Simulation summary

* diffusion of the pair of substitutional Sn and a vacancy on Ni sites along the Σ3 (111)[1-10] symmetric tilt grain boundary in CsCl-type NiAl: RPBE (remark: not checked against measurements) segregation energy relative to the same defect in bulk NiAl (negative = favourable) -1.94 eV